Calculated properties

## amorphous InGaZnO4, O atom (bonded to 2 In and 1 Ga; 3.03 Å from the defect) at an O vacancy holding one H (charge -1; as H on metal; the missing O was bonded to 3 In and 1 Zn; nearest metals Zn at 1.6 Å, In at 1.9 Å, In at 2.4 Å, In at 2.4 Å and Ga at 3.5 Å)
LAK on r2SCAN geometries results
remark: such values missed their lab check; a learned potential made the glass; metals trap two of the electrons, and in HSE06 such forms are almost never as stable as charge +1
¹⁷O C_Q: 5.21 MHz